{"compound": "Li2MgO2 (lithium magnesium oxide)", "space_group": "P-3m1", "method": "r2SCAN meta-GGA", "highest principal lattice thermal conductivity (LTC) at 300 K from an r2SCAN phonon BTE calculation [W/(m K)]": 19.62}
{"compound": "Mg3ZnTe4 (magnesium zinc telluride)", "space_group": "P-43m", "method": "HSEsol", "εs": 8}